DFT results

Cd5PbS3Se3 (P3m1) by PBEsol → mean atomic volume 28 Å3/atom